Relaxed structures from a DFT study of Fe on Ta's site at the 1/2⟨111⟩ screw dislocation in Ta (Im-3m)

They can include metastable forms and reference structures, such as a clean host or a free molecule. Learned potentials proposed many of the starting structures, and made any amorphous part.

The defect in the dipole's cell (FeTa404), relaxed in PBEsol with the first 222 atoms held:
405
Lattice="20.1175 -20.9409 1.3583 20.1175 20.9409 -1.3583 0 0 8.5265" pbc="T T T"
Ta 20.804 17.443 -1.094
Ta 27.516 10.471 -0.531
Ta 15.443 8.143 -0.408
Ta 23.479 8.151 -0.363
Ta 15.443 12.799 -0.393
Ta 23.48 12.792 -0.355
Ta 19.458 5.823 -0.274
Ta 19.456 10.471 -0.34
Ta 23.482 3.508 -0.218
Ta 19.46 15.12 -0.248
Ta 19.476 1.164 -0.065
Ta 19.476 19.778 -0.01
Ta 10.098 3.543 0.249
Ta 4.705 -1.177 0.336
Ta 30.21 1.193 0.26
Ta 30.211 5.833 0.265
Ta 36.921 -1.159 0.41
Ta 11.452 -3.509 0.509
Ta 14.115 5.815 0.529
Ta 26.17 8.152 0.489
Ta 14.104 10.471 0.475
Ta 26.17 12.791 0.496
Ta 26.166 3.521 0.641
Ta 18.118 8.146 0.607
Ta 22.138 10.472 0.596
Ta 18.118 12.797 0.62
Ta 8.746 1.156 0.714
Ta 32.955 1.214 0.72
Ta 22.137 5.828 0.661
Ta 22.138 15.115 0.682
Ta 31.557 -5.825 0.795
Ta 18.129 3.491 0.756
Ta 18.13 17.451 0.797
Ta 7.401 -5.836 0.891
Ta 14.124 1.143 0.868
Ta 22.152 1.173 0.875
Ta 3.366 -3.504 1.169
Ta 35.57 -3.484 1.158
Ta 7.351 -1.213 1.179
Ta 31.56 -1.156 1.185
Ta 28.863 8.154 1.301
Ta 28.854 3.51 1.389
Ta 12.771 8.145 1.365
Ta 12.771 12.797 1.38
Ta 12.771 3.489 1.484
Ta 24.823 5.833 1.543
Ta 16.779 10.472 1.513
Ta 24.824 10.471 1.48
Ta 10.095 -5.832 1.634
Ta 30.208 -3.543 1.65
Ta 10.096 -1.192 1.639
Ta 16.785 5.818 1.579
Ta 20.797 8.15 1.568
Ta 20.796 12.794 1.581
Ta 16.786 15.125 1.607
Ta 24.825 15.109 1.56
Ta 20.803 3.499 1.711
Ta 20.804 17.443 1.748
Ta 16.803 1.158 1.829
Ta 24.821 1.179 1.782
Ta 34.231 -5.815 1.916
Ta 6.049 -3.521 2.023
Ta 31.567 3.509 1.977
Ta 12.84 -1.213 2.105
Ta 28.862 -1.151 2.151
Ta 11.442 5.825 2.249
Ta 2.035 -1.172 2.281
Ta 34.24 -1.143 2.297
Ta 27.516 10.471 2.311
Ta 27.517 5.838 2.362
Ta 15.443 8.143 2.435
Ta 15.443 12.799 2.449
Ta 23.479 8.151 2.48
Ta 19.456 10.471 2.502
Ta 23.48 12.792 2.488
Ta 11.444 1.152 2.59
Ta 27.466 1.213 2.636
Ta 15.453 3.483 2.594
Ta 23.482 3.508 2.624
Ta 19.458 5.823 2.568
Ta 19.46 15.12 2.594
Ta 8.746 -8.153 2.663
Ta 8.739 -3.509 2.764
Ta 19.476 1.164 2.777
Ta 19.476 19.778 2.833
Ta 32.885 -3.49 2.888
Ta 30.21 1.193 3.102
Ta 10.098 3.543 3.091
Ta 30.211 5.833 3.107
Ta 4.705 -1.177 3.178
Ta 36.921 -1.159 3.252
Ta 26.17 8.152 3.331
Ta 14.104 10.471 3.317
Ta 26.17 12.791 3.339
Ta 11.452 -3.509 3.352
Ta 14.115 5.815 3.371
Ta 18.118 8.146 3.449
Ta 22.138 10.472 3.438
Ta 26.166 3.521 3.483
Ta 22.137 5.828 3.503
Ta 18.118 12.796 3.462
Ta 22.138 15.115 3.524
Ta 31.557 -5.825 3.637
Ta 8.746 1.156 3.556
Ta 32.955 1.214 3.562
Ta 18.129 3.491 3.598
Ta 18.13 17.451 3.639
Ta 7.401 -5.836 3.733
Ta 14.124 1.143 3.71
Ta 22.152 1.173 3.717
Ta 3.366 -3.504 4.011
Ta 35.569 -3.484 4
Ta 7.351 -1.213 4.021
Ta 31.56 -1.156 4.027
Ta 28.863 8.154 4.143
Ta 28.854 3.51 4.232
Ta 12.771 8.145 4.207
Ta 12.771 12.797 4.222
Ta 12.771 3.489 4.326
Ta 24.824 10.471 4.322
Ta 16.785 5.818 4.422
Ta 24.823 5.833 4.386
Ta 20.797 8.15 4.41
Ta 16.779 10.472 4.355
Ta 20.796 12.794 4.423
Ta 16.786 15.125 4.449
Ta 24.825 15.109 4.402
Ta 10.095 -5.832 4.476
Ta 30.208 -3.543 4.492
Ta 10.096 -1.192 4.481
Ta 24.821 1.179 4.624
Ta 20.803 3.499 4.553
Ta 20.804 17.443 4.59
Ta 16.803 1.158 4.671
Ta 34.231 -5.815 4.759
Ta 31.567 3.509 4.819
Ta 6.049 -3.521 4.865
Ta 12.84 -1.213 4.947
Ta 28.862 -1.152 4.993
Ta 2.035 -1.172 5.123
Ta 34.24 -1.143 5.139
Ta 11.441 5.825 5.091
Ta 27.517 5.837 5.204
Ta 27.516 10.471 5.153
Ta 15.443 8.143 5.277
Ta 23.479 8.151 5.322
Ta 19.456 10.471 5.344
Ta 15.443 12.799 5.292
Ta 23.48 12.792 5.33
Ta 11.444 1.152 5.432
Ta 15.453 3.483 5.436
Ta 19.458 5.823 5.41
Ta 19.46 15.12 5.436
Ta 8.746 -8.153 5.505
Ta 27.466 1.213 5.478
Ta 23.482 3.508 5.466
Ta 8.739 -3.509 5.606
Ta 19.476 1.164 5.619
Ta 32.885 -3.489 5.73
Ta 19.476 19.778 5.675
Ta 30.21 1.193 5.944
Ta 10.098 3.543 5.934
Ta 30.211 5.833 5.949
Ta 4.705 -1.177 6.02
Ta 36.921 -1.159 6.094
Ta 11.452 -3.509 6.194
Ta 14.115 5.815 6.213
Ta 26.17 8.152 6.173
Ta 14.104 10.471 6.159
Ta 26.17 12.791 6.181
Ta 26.166 3.521 6.325
Ta 22.137 5.828 6.345
Ta 18.118 8.146 6.291
Ta 22.138 10.472 6.28
Ta 18.118 12.796 6.304
Ta 8.746 1.156 6.398
Ta 32.955 1.214 6.405
Ta 18.129 3.491 6.441
Ta 22.138 15.115 6.365
Ta 31.557 -5.825 6.479
Ta 18.13 17.451 6.481
Ta 7.401 -5.836 6.575
Ta 14.124 1.143 6.553
Ta 22.152 1.173 6.559
Ta 35.569 -3.484 6.842
Ta 3.366 -3.504 6.854
Ta 7.351 -1.213 6.863
Ta 31.56 -1.156 6.869
Ta 12.771 8.145 7.049
Ta 28.863 8.154 6.985
Ta 28.854 3.51 7.073
Ta 12.771 12.797 7.063
Ta 12.771 3.489 7.168
Ta 24.823 5.833 7.227
Ta 16.779 10.472 7.197
Ta 24.824 10.471 7.163
Ta 24.825 15.109 7.244
Ta 10.095 -5.832 7.318
Ta 30.208 -3.543 7.334
Ta 10.096 -1.192 7.323
Ta 16.785 5.818 7.263
Ta 20.797 8.15 7.252
Ta 20.796 12.794 7.264
Ta 16.786 15.125 7.291
Ta 20.803 3.499 7.395
Ta 16.803 1.158 7.513
Ta 24.821 1.179 7.466
Ta 34.231 -5.815 7.6
Ta 6.049 -3.521 7.707
Ta 31.567 3.509 7.661
Ta 12.839 -1.213 7.789
Ta 28.862 -1.152 7.835
Ta 11.442 5.825 7.933
Ta 2.035 -1.172 7.965
Ta 34.24 -1.143 7.981
Ta 27.517 5.838 8.046
Ta 8.746 -8.153 8.347
Ta 11.444 1.152 8.274
Ta 27.466 1.213 8.32
Ta 15.453 3.483 8.277
Ta 8.739 -3.509 8.448
Ta 32.885 -3.489 8.572
Ta 11.428 10.471 -0.603
Ta 34.258 3.523 -0.126
Ta 6.07 5.82 -0.012
Ta 15.486 -1.182 0.115
Ta 10.092 8.146 0.262
Ta 27.534 -3.491 0.416
Ta 27.528 -8.145 0.531
Ta 11.444 -8.153 0.6
Ta 4.732 3.494 0.745
Ta 18.155 -1.174 1.022
Ta 26.18 -1.145 1.032
Ta 32.909 5.839 1.009
Ta 22.174 -3.496 1.146
Ta 8.745 5.827 1.105
Ta 18.168 -15.109 1.207
Ta 18.17 -5.832 1.228
Ta 22.176 -12.777 1.288
Ta 18.188 -10.471 1.311
Ta 22.177 -8.164 1.301
Ta 14.142 -3.522 1.257
Ta 14.14 -12.787 1.408
Ta 26.197 -10.47 1.414
Ta 14.14 -8.153 1.416
Ta 26.187 -5.819 1.375
Ta 3.384 1.164 1.49
Ta 10.098 -10.47 1.631
Ta 30.209 -8.145 1.635
Ta 35.603 1.181 1.561
Ta 20.829 -19.772 1.909
Ta 7.418 3.493 1.854
Ta 20.83 -1.169 1.965
Ta 16.823 -17.433 2.081
Ta 20.847 -15.103 2.147
Ta 16.825 -3.51 2.111
Ta 31.565 8.156 2.08
Ta 20.849 -5.838 2.174
Ta 24.849 -3.491 2.152
Ta 11.427 10.471 2.24
Ta 16.837 -12.779 2.255
Ta 24.845 -12.792 2.295
Ta 20.847 -10.47 2.303
Ta 16.838 -8.163 2.264
Ta 24.845 -8.15 2.31
Ta 12.8 -10.47 2.435
Ta 12.793 -5.839 2.38
Ta 6.064 1.146 2.445
Ta 28.873 -10.47 2.495
Ta 28.86 -5.826 2.493
Ta 38.273 1.177 2.458
Ta 34.26 3.526 2.717
Ta 6.066 5.823 2.827
Ta 23.502 -1.161 2.914
Ta 19.502 -17.429 2.99
Ta 19.503 -3.511 3.027
Ta 15.486 -1.181 2.958
Ta 23.506 -15.1 3.149
Ta 19.506 -12.797 3.145
Ta 10.089 8.146 3.104
Ta 15.491 -15.101 3.179
Ta 23.528 -10.471 3.215
Ta 19.506 -8.145 3.158
Ta 15.492 -5.84 3.196
Ta 23.508 -5.841 3.176
Ta 15.51 -10.47 3.276
Ta 27.532 -3.491 3.258
Ta 27.524 -12.791 3.36
Ta 11.447 -8.155 3.442
Ta 27.523 -8.15 3.375
Ta 4.733 3.493 3.587
Ta 32.91 5.84 3.85
Ta 22.174 -17.437 3.946
Ta 18.157 -1.177 3.865
Ta 26.181 -1.145 3.873
Ta 8.744 5.828 3.946
Ta 22.175 -3.503 3.987
Ta 18.176 -15.099 4.058
Ta 22.145 -12.718 4.148
Ta 18.177 -5.842 4.079
Ta 14.144 -3.524 4.099
Ta 14.147 -12.785 4.247
Ta 18.261 -10.47 4.174
Ta 22.144 -8.223 4.162
Ta 26.182 -5.822 4.214
Ta 26.184 -10.471 4.266
Ta 14.147 -8.155 4.255
Ta 3.383 1.165 4.332
Ta 35.602 1.18 4.404
Ta 10.097 -10.47 4.472
Ta 30.206 -8.146 4.477
Ta 7.418 3.494 4.696
Ta 20.83 -19.77 4.751
Ta 20.83 -1.17 4.806
Ta 16.827 -17.428 4.925
Ta 31.565 8.155 4.922
Ta 20.847 -15.091 4.988
Ta 20.848 -5.85 5.015
Ta 16.829 -3.515 4.955
Ta 24.849 -3.491 4.994
Ta 16.85 -12.777 5.096
Ta 24.84 -12.785 5.135
Fe 20.84 -10.469 5.082
Ta 16.85 -8.164 5.104
Ta 24.84 -8.157 5.15
Ta 11.427 10.471 5.082
Ta 12.794 -5.84 5.221
Ta 12.798 -10.47 5.276
Ta 28.866 -10.47 5.338
Ta 28.859 -5.828 5.335
Ta 6.064 1.146 5.287
Ta 38.272 1.178 5.3
Ta 34.261 3.524 5.558
Ta 6.065 5.822 5.67
Ta 19.504 -17.429 5.833
Ta 15.486 -1.181 5.8
Ta 23.5 -1.162 5.755
Ta 19.505 -3.511 5.87
Ta 10.091 8.147 5.946
Ta 15.491 -15.101 6.021
Ta 23.512 -15.108 5.978
Ta 19.557 -12.711 5.975
Ta 23.439 -10.471 6.042
Ta 19.556 -8.231 5.988
Ta 15.492 -5.84 6.037
Ta 23.513 -5.833 6.005
Ta 15.498 -10.47 6.105
Ta 27.532 -3.493 6.1
Ta 27.524 -12.792 6.202
Ta 27.524 -8.149 6.217
Ta 11.447 -8.154 6.284
Ta 4.735 3.487 6.431
Ta 18.155 -1.177 6.706
Ta 26.181 -1.145 6.716
Ta 32.909 5.839 6.691
Ta 22.174 -17.437 6.788
Ta 22.175 -3.502 6.829
Ta 8.745 5.829 6.788
Ta 18.181 -15.089 6.887
Ta 18.183 -5.852 6.908
Ta 14.144 -3.523 6.941
Ta 22.19 -12.797 6.977
Ta 18.162 -10.471 7.004
Ta 22.191 -8.143 6.99
Ta 14.146 -12.784 7.09
Ta 26.175 -10.471 7.095
Ta 14.146 -8.156 7.097
Ta 26.181 -5.821 7.057
Ta 3.384 1.162 7.174
Ta 35.603 1.181 7.245
Ta 10.097 -10.47 7.314
Ta 30.208 -8.146 7.319
Ta 7.42 3.492 7.539
Ta 20.829 -19.772 7.592
Ta 20.829 -1.168 7.647
Ta 16.828 -17.427 7.767
Ta 20.841 -15.1 7.829
Ta 16.829 -3.516 7.797
Ta 24.851 -3.485 7.837
Ta 31.561 8.154 7.764
Ta 16.841 -12.785 7.937
Ta 20.846 -10.47 7.862
Ta 16.842 -8.156 7.946
Ta 20.843 -5.841 7.856
Ta 24.849 -12.788 7.975
Ta 24.849 -8.153 7.991
Ta 12.791 -10.47 8.121
Ta 12.793 -5.839 8.062
Ta 6.064 1.146 8.13
Ta 38.272 1.174 8.143
Ta 28.866 -10.47 8.18
Ta 28.86 -5.828 8.176
Ta 23.501 -1.16 8.597
Ta 19.502 -17.435 8.672
Ta 19.503 -3.505 8.709
Ta 23.517 -15.12 8.83
Ta 19.519 -12.774 8.837
Ta 19.519 -8.167 8.85
Ta 15.484 -15.105 8.861
Ta 23.505 -10.471 8.904
Ta 15.486 -5.837 8.878
Ta 23.518 -5.822 8.857
Ta 27.529 -12.795 9.042
Ta 15.486 -10.47 8.957
Ta 22.173 -17.444 9.631

The defect in the perfect supercell (FeTa215), relaxed in PBEsol with the first 36 atoms held:
216
Lattice="21.4369 0 -0.9474 12.0583 20.8855 0 0 0 8.5265" pbc="T T T"
Ta 8.039 9.283 0
Ta 12.058 11.603 0
Ta 24.117 13.924 0
Ta 20.097 16.244 0
Ta 10.719 9.283 0.947
Ta 6.699 11.603 0.947
Ta 18.757 13.924 0.947
Ta 22.777 16.244 0.947
Ta 9.379 6.962 1.895
Ta 9.379 11.603 1.895
Ta 21.437 13.924 1.895
Ta 21.437 18.565 1.895
Ta 8.039 9.283 2.842
Ta 12.058 11.603 2.842
Ta 24.117 13.924 2.842
Ta 20.097 16.244 2.842
Ta 10.719 9.283 3.79
Ta 6.699 11.603 3.79
Ta 18.757 13.924 3.79
Ta 22.777 16.244 3.79
Ta 9.379 6.962 4.737
Ta 9.379 11.603 4.737
Ta 21.437 13.924 4.737
Ta 21.437 18.565 4.737
Ta 8.039 9.283 5.684
Ta 12.058 11.603 5.684
Ta 24.117 13.924 5.684
Ta 20.097 16.244 5.684
Ta 10.719 9.283 6.632
Ta 6.699 11.603 6.632
Ta 18.757 13.924 6.632
Ta 22.777 16.244 6.632
Ta 9.379 6.962 7.579
Ta 9.379 11.603 7.579
Ta 21.437 13.924 7.579
Ta 21.437 18.565 7.579
Ta 21.394 0.078 -0.92
Ta 25.449 6.955 -0.946
Ta 8.036 0.001 -0.001
Ta 16.101 0.013 0.001
Ta 4.002 2.321 -0.002
Ta 12.066 2.321 0.003
Fe 20.097 2.32 0
Ta 8.036 4.641 -0.001
Ta 16.101 4.629 0
Ta 24.094 4.628 -0.001
Ta 20.098 6.934 0
Ta 12.063 6.96 0
Ta 16.082 9.276 -0.003
Ta 24.113 9.275 0.003
Ta 20.098 11.597 0
Ta 16.077 13.924 0
Ta 12.056 16.256 0.002
Ta 28.14 16.252 -0.003
Ta 16.069 18.572 0.002
Ta 24.122 18.567 0
Ta 32.155 18.593 0
Ta 2.657 0.013 0.947
Ta 10.722 0.001 0.948
Ta 18.801 0.079 0.92
Ta 6.692 2.321 0.944
Ta 14.755 2.321 0.949
Ta 22.69 2.32 0.922
Ta 10.722 4.641 0.948
Ta 18.801 4.564 0.92
Ta 22.769 6.947 0.948
Ta 6.694 6.959 0.947
Ta 14.747 6.955 0.946
Ta 18.759 9.271 0.946
Ta 14.738 11.603 0.947
Ta 22.775 11.599 0.949
Ta 10.718 13.93 0.947
Ta 26.797 13.925 0.947
Ta 30.816 16.256 0.946
Ta 18.753 18.567 0.947
Ta 26.804 18.572 0.946
Ta 14.734 16.251 0.951
Ta 5.349 0.004 1.893
Ta 13.408 0.006 1.896
Ta 9.379 2.32 1.895
Ta 17.413 2.319 1.911
Ta 5.348 4.636 1.893
Ta 13.408 4.637 1.897
Ta 21.438 4.643 1.905
Ta 17.432 6.938 1.881
Ta 25.447 6.955 1.897
Ta 5.356 9.279 1.896
Ta 13.401 9.28 1.892
Ta 21.436 9.271 1.896
Ta 17.418 11.6 1.893
Ta 25.455 11.601 1.896
Ta 13.396 13.928 1.896
Ta 29.476 13.928 1.893
Ta 17.414 16.249 1.896
Ta 25.46 16.247 1.892
Ta 13.389 18.579 1.895
Ta 29.489 18.589 1.881
Ta 8.036 0.002 2.841
Ta 16.093 0.006 2.841
Ta 3.993 2.32 2.828
Ta 12.06 2.321 2.848
Ta 20.098 2.32 2.782
Ta 8.036 4.639 2.841
Ta 16.093 4.636 2.841
Ta 24.104 4.629 2.84
Ta 20.095 6.945 2.84
Ta 12.062 6.96 2.841
Ta 16.083 9.275 2.839
Ta 24.115 9.28 2.847
Ta 20.097 11.599 2.841
Ta 16.076 13.925 2.842
Ta 12.057 16.257 2.844
Ta 28.141 16.253 2.839
Ta 16.069 18.572 2.844
Ta 24.121 18.567 2.84
Ta 32.151 18.582 2.842
Ta 12.059 20.881 2.856
Ta 2.667 0.011 3.787
Ta 10.719 0 3.79
Ta 18.767 0.019 3.783
Ta 6.689 2.321 3.786
Ta 14.741 2.32 3.8
Ta 22.756 2.32 3.781
Ta 10.719 4.641 3.79
Ta 18.768 4.624 3.781
Ta 6.696 6.959 3.789
Ta 14.742 6.959 3.786
Ta 22.774 6.958 3.8
Ta 18.759 9.278 3.784
Ta 14.739 11.602 3.788
Ta 22.776 11.601 3.791
Ta 10.717 13.929 3.789
Ta 26.798 13.927 3.788
Ta 14.736 16.246 3.795
Ta 30.816 16.25 3.786
Ta 18.755 18.567 3.788
Ta 26.8 18.569 3.786
Ta 5.355 0.002 4.733
Ta 13.403 0.002 4.74
Ta 21.427 0.018 4.745
Ta 9.379 2.321 4.737
Ta 17.438 2.322 4.745
Ta 5.355 4.64 4.734
Ta 13.403 4.64 4.74
Ta 21.428 4.623 4.744
Ta 17.42 6.959 4.726
Ta 5.358 9.281 4.738
Ta 13.399 9.281 4.736
Ta 21.437 9.277 4.741
Ta 17.419 11.601 4.735
Ta 25.455 11.6 4.739
Ta 13.397 13.926 4.738
Ta 17.417 16.246 4.738
Ta 25.458 16.246 4.735
Ta 13.396 18.568 4.747
Ta 29.479 18.569 4.727
Ta 8.039 0 5.684
Ta 16.091 0.012 5.687
Ta 4.016 2.322 5.674
Ta 12.068 2.32 5.688
Ta 20.097 2.321 5.745
Ta 8.039 4.641 5.684
Ta 16.09 4.63 5.686
Ta 24.101 4.636 5.686
Ta 20.102 6.946 5.685
Ta 4.016 6.958 5.688
Ta 12.061 6.96 5.686
Ta 16.079 9.281 5.679
Ta 24.112 9.274 5.688
Ta 20.098 11.599 5.685
Ta 8.04 13.926 5.683
Ta 16.076 13.925 5.686
Ta 12.057 16.249 5.689
Ta 28.138 16.247 5.679
Ta 16.074 18.568 5.688
Ta 24.12 18.568 5.685
Ta 32.158 18.582 5.686
Ta 2.665 0.006 6.633
Ta 10.721 0.002 6.633
Ta 18.757 -0.001 6.621
Ta 6.698 2.321 6.626
Ta 14.765 2.322 6.646
Ta 10.722 4.64 6.633
Ta 18.757 4.646 6.617
Ta 22.764 6.938 6.646
Ta 6.695 6.96 6.633
Ta 14.747 6.956 6.63
Ta 18.759 9.27 6.63
Ta 14.739 11.601 6.631
Ta 22.777 11.599 6.634
Ta 10.719 13.928 6.633
Ta 26.798 13.926 6.63
Ta 14.733 16.253 6.635
Ta 30.817 16.257 6.63
Ta 18.754 18.567 6.633
Ta 26.806 18.572 6.63
Ta 5.35 0.005 7.577
Ta 13.409 0.005 7.581
Ta 1.345 2.322 7.563
Ta 9.379 2.321 7.578
Ta 17.505 2.322 7.604
Ta 5.349 4.636 7.577
Ta 13.409 4.637 7.581
Ta 21.394 4.562 7.606
Ta 17.427 6.948 7.579
Ta 5.356 9.28 7.581
Ta 13.402 9.278 7.578
Ta 21.436 9.271 7.58
Ta 17.42 11.599 7.578
Ta 25.456 11.602 7.58
Ta 13.397 13.927 7.58
Ta 17.414 16.247 7.582
Ta 25.46 16.248 7.577
Ta 13.384 18.589 7.593
Ta 29.484 18.58 7.579
Ta 8.04 13.928 8.525
